Computed values

According to HSE06 ΔSCF on r2SCAN geometries, a Zn atom (with a share of the trapped electrons; neighbours O at 1.97, 2.17 and 2.19 Å; nearest metal Zn at 2.43 Å; 3.58 Å from the defect) at interstitial H (charge -1; as a hydroxyl; nearest metals Zn at 2.6 Å, In at 2.8 Å, Ga at 2.9 Å, Ga at 2.9 Å and In at 3.1 Å) in amorphous InGaZnO4 of low density (5.53 g/cm³) (remark: not checked against measurements; a learned potential made the glass; it may ionize in a larger cell; metals trap two of the electrons, and in HSE06 such forms are almost never as stable as charge +1; without the cell's charged background, about 0.2 eV higher per unit of positive charge) has a Zn 2p chemical shift in binding energy, referenced to the average of all Zn sites in the defect-free film of -0.72 eV.